DFT results

* InGaZnO<sub>4</sub> in the amorphous phase, O atom (neighbours Zn at 1.97 Å (which has 4 O), Zn at 1.98 Å (4 O), In at 2.09 Å (5 O), Zn at 2.27 Å (4 O); 2.37 Å from the defect) at an O vacancy (charge 0; the missing O was bonded to 1 In and 3 Zn; nearest metals Zn at 1.7 Å, Zn at 1.9 Å, In at 2.0 Å, Zn at 2.5 Å and Ga at 3.5 Å), 1 eV broadening applied, energy calibrant: measured ZnO peak: r2SCAN with half a core hole (remark: not checked against measurements; a learned potential made the glass; it may ionize in a larger cell) cross section at the 1st of 5 maxima in the O K-edge NEXAFS spectrum 0.85 Mb, cross section at the 2nd of 5 maxima in the O K-edge NEXAFS 0.93 Mb, oxygen K-edge X-ray absorption cross section at peak 3 of 5 1.08 Mb, O K-edge absorption cross section at the 4th of 5 peaks 0.98 Mb, O K-edge absorption cross section at the 5th of 5 peaks 0.47 Mb